According to r²SCAN+rVV10, a neutral O vacancy (6-fold site) in NaYO2 in C2/c (32-atom cell, from the pure elements) has a defect formation energy of 7.25 eV.
According to OFR2, a neutral Sr vacancy (15-fold site) in Sr3Zn3Al in P-1 (28-atom cell, from the pure elements) (remark: doubtful: it includes the strain energy of another functional's geometry) has a defect formation energy of 2.19 eV.